First-principles data

Formula & Space group & System & Functional & Remark & Result \\
\hline
CuAu-I ordered InGaAs2 & P-4m2 & Sb on Ga's site, an ordered alloy, in its lowest form at each charge & HSE06 & not checked against measurements & lowest principal value of the defect elastic dipole, q = +2, Fermi energy at the valence-band maximum (expansion positive) 3.8 eV; middle principal elastic dipole moment at charge +2, Fermi level at VBM (sign convention: positive expands the crystal) 8.9 eV; maximum principal elastic dipole, charge +2, E$_{F}$ − E$_{VBM}$ = 0 (positive for expansion) 8.9 eV \\
HF-induced splitting of Si(OH)$_{3}$-OSi(OH)$_{2}$F (SiO$_{2}$ model cluster) at its Si–O bond with H$_{3}$O⁺ as co-reactant under aqueous conditions & - & associative mechanism, 3 additional explicit waters, preformed etchant complex at 1 mol/L & ωB97M-V/SMD//B3LYP-D4 & this method missed its lab check; a lower path may exist & gas-phase electronic contribution to ΔG‡ at 25 °C -82.8 kJ mol⁻¹; continuum solvation term of the activation Gibbs energy ΔG‡ at 25 °C 54.6 kJ mol⁻¹; vibrational zero-point term in the activation Gibbs energy at T = 25 °C 22.8 kJ mol⁻¹; thermal enthalpy contribution to ΔG‡ at 25 °C -6.9 kJ mol⁻¹; activation entropy term −TΔS‡ at 25 °C 72.2 kJ mol⁻¹ \\
Ga$_{2}$O$_{3}$ in the amorphous state & - & O atom (bonded to 3 Ga at 1.81 to 1.93 Å), no defects, quench #8 & LAK on r2SCAN geometries & such values missed their lab check; a learned potential made the glass & nuclear quadrupole coupling constant C_Q of ¹⁷O 4.70 MHz \\
GeSe$_{2}$ in the amorphous state & - & one NH3 molecule, most stable site in a single supercell, center 2.51 Å from the nearest unperturbed host atom, shortest guest–host distance d(N–Se) = 2.71 Å, static & r2SCAN+rVV10 & a learned potential made the glass; counted from a lower form of the glass & largest harmonic wavenumber of the guest species with the host immobilized 3550 cm^-1; ω$_{harm}$ of the guest (2nd highest mode, fixed host) 3520 cm^-1; harmonic vibrational frequency of the guest's 3rd highest mode with the glass atoms frozen 3410 cm^-1; 4th highest guest harmonic frequency in the frozen-host approximation 1620 cm^-1; 5th highest guest harmonic frequency in the frozen-host approximation 1620 cm^-1; 6th highest guest harmonic frequency in the frozen-host approximation 1070 cm^-1 \\
(10-10) face of GaN whose topmost Ga atoms each carry one NH$_{2}$ and whose topmost N atoms each carry one H & - & band of the symmetric Si-C stretch of CH3 bonded to Si (one mode per cell) at the reacting site after the step N-H* + SiMe3(NMe2) → N-SiMe3* + HNMe2, 1.0 nm² surface cell & PBEsol & another conformer than in r2SCAN+rVV10; the product may have lower forms & harmonic vibrational frequency 615 cm^-1 \\
SiH$_{4}$ on Mo$_{3}$Si(110) with Si termination and an Br precoverage of 7.4 per nm² & - & supercell area of 1.35 nm² & rev-vdW-DF2 & this method missed its lab check on clean surfaces; it binds differently on the clean surface & ΔE$_{ads}$ relative to the clean surface (positive = weaker adsorption) 1.21 eV \\
interstitial H near the interface of orthorhombic HfO2(100) on amorphous SiO2 & - & 6.1 Å into the orthorhombic HfO2 from interface 2, bonded to 1 O at charge +1, bonded to 2 Hf at charge -1 & HISS & one site in one model; the H stays a proton, with its electrons on the stack's own atoms; its depth differs with its charge; the same calculation in HSE06 missed its lab check & Hubbard U of the defect level, U_eff, with q = 0 as the middle charge state -3.48 eV \\
nitrided SiO$_{2}$/4H-SiC (polar faces) & - & Si atom (bonded to 2 O at 1.65 to 1.66 Å, 1 C at 2.07 Å and 1 Si at 2.46 Å; 1.4 Å from the defect's centre; 1.5 Å into the amorphous SiO2 from the interface at the C face (000-1) of 4H-SiC) at an O vacancy (charge 0; 2.3 Å into the amorphous SiO2 from the interface at the C face (000-1) of 4H-SiC) in a stack & HSE06 ΔSCF & atoms' shifts narrowly missed their lab check; one small model of the interface; the frozen core made Si's shifts 12% too large in test molecules; includes this model's interface dipole & Si 2p binding energy shift with respect to the average in the interior of defect-free 4H-SiC 1.76 eV \\
Co diffusion along the Σ19 (331)[1-10] symmetric tilt grain boundary in fcc Cu & - & - & PBEsol & the same calculation in r2SCAN missed its lab check & activation energy Q for diffusion parallel to [1-10], incl. any defect formation 1.37 eV; activation energy Q for diffusion parallel to [11-6], incl. any defect formation 1.41 eV; change in diffusion activation energy from bulk to boundary (direction of lowest activation energy) -0.99 eV; difference between grain-boundary and bulk activation energies plus segregation energy (lowest-barrier direction) -0.99 eV \\
gaseous BiMe3 & - & name: trimethylbismuth & G0W0@ωB97X-D3(BJ)//ωB97X-D3(BJ) & - & vertical ionization energy from occupied level 1 (counted from the HOMO, degenerate levels as one) 8.7 eV \\
6-layer stack of BN in Ab Bc Ca Ab Ca Ab stacking & - & site letters run upward through the stack, cations lowercase and anions uppercase & rev-vdW-DF2 with spin-orbit coupling & not checked against measurements & atom-averaged electrostatic potential of layer 2 minus that of layer 1 (counting from the bottom) 163.0 mV; atom-averaged electrostatic potential of layer 3 minus that of layer 2 (counting from the bottom) 143.2 mV; atom-averaged electrostatic potential of layer 4 minus that of layer 3 (counting from the bottom) 135.9 mV; atom-averaged electrostatic potential of layer 5 minus that of layer 4 (counting from the bottom) -132.0 mV; atom-averaged electrostatic potential of layer 6 minus that of layer 5 (counting from the bottom) 102.8 mV \\
m-zirconia & - & Ta atom occupying a Zr lattice site next to a La atom occupying a Zr lattice site, charge +1, spin 1/2, about C1 symmetry, nucleus: O with 1 Ta at 2.02 Å, 1 Zr at 2.08 Å, 1 O at 2.09 Å and 1 La at 2.40 Å, 2.09 Å from the atom with the most spin & r2SCAN on HSE06 geometries & a lower, rearranged state exists & ¹⁷O quadrupolar coupling constant C$_{Q}$ -5.60 MHz; ∫(ρ↑ − ρ↓) dV over the atom's Voronoi cell 0.380 electrons \\
In-doped m-ZrO$_{2}$ (P21/c), 6.25 cat% In, with 1.56% compensating O vacancies & - & film constrained in plane to the (111) net of the polar phase, biaxially strained by +2%, own lowest-energy orientation, alloy modeled by one Zr$_{30}$In$_{2}$O$_{63}$ SQS & HSE06 on r2SCAN+rVV10 geometries & not checked against measurements & relative energy (polar Pca2_1 film = 0) -11.7 meV per formula unit \\
amorphous indium-gallium oxide (1:2 In:Ga) & - & In atom (bonded to 6 O; to 5 O without the defect; 3.02 Å from the defect) at an O vacancy with two H 3.5 and 4.1 Å away (charge 0; as two H on metals; the missing O was bonded to 1 In and 2 Ga; the metals nearest to the vacant site are Ga at 2.0 Å, In at 2.0 Å, Ga at 2.3 Å, In at 3.0 Å and In at 3.5 Å) & r²SCAN & such values missed their lab check, which had only other elements; a learned potential made the glass & C_Q(¹¹⁵In) -171 MHz; η$_{Q}$ 0.55 \\
amorphous Ga-Zn oxide (Ga:Zn = 2:1) & - & Zn atom (bonded to 5 O; to 4 O without the defect; 2.81 Å from the defect) at interstitial H (charge -1; as H on metal; nearest metals Ga at 1.6 Å, Ga at 2.7 Å, Zn at 2.8 Å, Zn at 3.0 Å and Ga at 3.0 Å) & r²SCAN & such values missed their lab check; a learned potential made the glass; usually not the lowest form at this charge; includes a lasting rearrangement of the glass & ⁶⁷Zn quadrupole coupling C_Q (eQV_zz/h) 27.1 MHz; η$_{Q}$ 0.69 \\
reaction cyclo[CH2CH2CHCHCH]* → CpH* + H* on Mo/Si-terminated tetragonal MoSi2(110) & - & - & optB88-vdW//rev-vdW-DF2 & not checked against measurements & ΔE of reaction with adsorbates at infinite separation -0.05 eV \\
gaseous IrOF3 & - & name: trifluorooxoiridium & binary-encounter-Bethe (BEB) theory on G0W0 levels//ωB97X-D3(BJ) & not checked against measurements & 12 eV total electron ionisation (EI) cross-section 0.0117 Å²; 15 eV total electron ionisation (EI) cross-section 0.336 Å²; 20 eV total electron ionisation (EI) cross-section 1.86 Å²; 30 eV total electron ionisation (EI) cross-section 4.90 Å²; 50 eV total electron ionisation (EI) cross-section 8.04 Å²; 70 eV total electron ionisation (EI) cross-section 9.29 Å² \\
adsorbate-free Ir(111) surface & - & ordered monolayer of the phosphonic acid C6H7O3P (R-PO(OH)2 → RPO3* + H2, R = phenyl) & optB88-vdW on rev-vdW-DF2 geometries & this kind of calculation missed its lab check & surface coverage that minimizes the energy per molecule (out of 3.93, 4.49 and 5.24) 5.24 molecules/nm² \\
hexagonal lanthanum oxide & P-3m1 & Co atom occupying a La lattice site, charge -2, spin 1, about C1 symmetry, nucleus: La with 7 O at 2.36 to 2.74 Å and 1 Co at 3.08 Å, 3.08 Å from the atom with the most spin & HSE06 & hardly checked against measurements for such a metal; the isotropic part lacks core polarization & eigenvalue of the ¹³⁹La hyperfine interaction tensor with the smallest absolute value -3.40 MHz; intermediate-magnitude principal value of the ¹³⁹La hyperfine tensor -3.83 MHz; principal ¹³⁹La hyperfine coupling of largest magnitude -5.28 MHz \\
TiO$_{2}$ in the rutile structure with Lu on 1 of the Ti sites and F on 1 of the O sites in 16 formula units & - & energetically most favorable arrangement found, stress-free monoclinic cell (Cm), referred to ideal rutile axes with a ≤ b & PBEsol & the same calculation in PBEsol on the r2SCAN+rVV10 structure missed its lab check; the rutile cell can't hold a distortion that may lower it & clamped-ion permittivity ε$_{∞}$,a 6.73; ε$_{∞}$ (E ∥ b) 6.73; c-axis electronic dielectric constant 8.09 \\
rhodium silicide & Pnma & migration of the Sb interstitial, lattice parameters b < a < c & r²SCAN & not checked against measurements & activation energy for migration in the [010] direction 2.69 eV; activation energy for migration within the (100) plane 2.84 eV; 3D migration barrier 3.02 eV; solution energy at the highest saddle point, relative to bulk Sb 6.21 eV \\
reaction AlH2(iPr-amd)* → AlH2* + iPr-amd* on Al-terminated Ni2Al3(10-11) & - & iPr-amd: N,N'-diisopropylacetamidinate & rev-vdW-DF2 & this method missed its lab check & reaction barrier measured from the adsorbed reactant 0.97 eV; E$_{TS}$ relative to the gas-phase reactant -1.16 eV \\
intermediate formed when HO$_{2}$⁻ oxidizes the Si-Sn bond of the SiGeSn model cluster SiH$_{2}$(OH)-SnH$_{3}$ in water & - & 3 further explicit waters, etchant at 1 mol/L, multistep oxidation; at this point: adduct & B3LYP-D4/C-PCM & - & Si–Sn(leaving group) distance 3.051 Å \\
Si-Ge bond breaking by HF$_{2}$⁻(aq) in SiGe modeled as a Si(GeH$_{3}$)(OH)$_{2}$-GeH$_{3}$ cluster & - & associative pathway, 4 additional explicit waters, etchant concentration 1 mol/L & r2SCAN-D4/SMD//B3LYP-D4 & this method missed its lab check & reactant-complex free energy at 25 °C, referenced to the free reactants 2.8 kJ mol⁻¹; first transition-state free energy referenced to the reactants at infinite separation (silicon–fluorine bond formation, 25 °C) 36.8 kJ mol⁻¹; Gibbs energy change from the separated reactants to the first intermediate (adduct) at 25 °C 21.4 kJ mol⁻¹; free energy of the second transition state (Si–Ge bond breaking) relative to the isolated reactants at 25 °C 26.9 kJ mol⁻¹; relative Gibbs energy ΔG of INT2 (bond cleaved, incoming group bound to the central atom, 25 °C, separated reactants as zero) 5.4 kJ mol⁻¹; ΔG‡ of TS3 (step with 2 H transfers) with respect to the separated reactants at 25 °C 0.9 kJ mol⁻¹ \\